First-principles data

Task: estimate the r2SCAN meta-GGA result for IrNi₃Zr₂Si₄ in P-4m2, No. 115.
Answer: shear modulus 81.3 GPa, Young's modulus E 214 GPa, Poisson's ratio ν 0.32, theoretical density 7.88 g/cm³, B 192 GPa and universal anisotropy index A^U 0.55

Task: estimate the r2SCAN meta-GGA result for In₂Ba₃O₅Te in P4/mmm, No. 123.
Answer: shear modulus 40.2 GPa, Young's modulus E 103 GPa, Poisson's ratio ν 0.28, theoretical density 6.48 g/cm³, B 71.8 GPa and universal anisotropy index A^U 0.61